Computed values

Crystal; Symmetry; System; Functional; Remark; Result; experimental value
triclinic C₁₀H₁₀Au₂Cl₂N₂S₂; No. 2; -; LDA; doubtful; hole mass (harmonic mean over directions) 5.518 m_e; -
tetragonal Ag2 Mg1 Si1 Te4; No. 121; -1.5% uniaxial strain along [110], other dimensions held; r2SCAN; -; "hole mass (harmonic mean over directions) 0.289 m_e; energy relative to the unstrained cell 1.534 meV/atom; uniaxial stress, positive in tension -1.035 GPa"; -
C7H4BrNS; P21; at 4.5 GPa; optB88-vdW; -; hole mass (harmonic mean over directions) 2.027 m_e; -
triclinic C₂₀H₁₀N₄O₂; No. 2; at 3 GPa; SG4; -; hole mass (harmonic mean over directions) 2.482 m_e; -
tetragonal Cu₂HgTiS₄ (copper mercury titanium sulfide); No. 121; -; r2SCAN; doubtful; hole mass (harmonic mean over directions) 0.948 m_e; -
triclinic C₁₀H₁₀O₄Te₂; No. 2; at 1 GPa; rVV10; -; hole mass (harmonic mean over directions) 1.011 m_e; -
triclinic C4 Cl4 S3; No. 2; at 3 GPa; EV93; -; hole mass (harmonic mean over directions) 3.394 m_e; -
Se; C2/c; at 2 GPa; rev-vdW-DF2; -; hole mass (harmonic mean over directions) 0.199 m_e; Se (trigonal, P3121) at ambient pressure: hole mass = 1.4 m_e (density-of-states)
wolframite-type MgWO4; P2/c; +1% biaxial strain in the (001) plane, other dimensions held; mTASK; doubtful; hole mass (harmonic mean over directions) 2.609 m_e; -
Sc3GaAl3N7; R3m; +2% uniaxial strain along [1-100], other dimensions held; r2SCAN; -; "hole mass (harmonic mean over directions) 0.625 m_e; energy relative to the unstrained cell 5.498 meV/atom; uniaxial stress, positive in tension 9.197 GPa"; -
LaTaO4; Cmc21; -1.5% uniaxial strain along [100]; r2SCAN; doubtful; hole mass (harmonic mean over directions) 2.303 m_e; -
monoclinic Mg6 Se1 Te5; No. 12; -3.6% uniaxial strain along [010], other dimensions held; LAK; -; "hole mass (harmonic mean over directions) 0.375 m_e; energy relative to the unstrained cell 10.79 meV/atom; uniaxial stress, positive in tension -3.864 GPa"; -